When Fe5Co4Pt in P4/mmm, no. 123 is calculated with PBEsol, the atomic volume is 11.5 A^3/atom.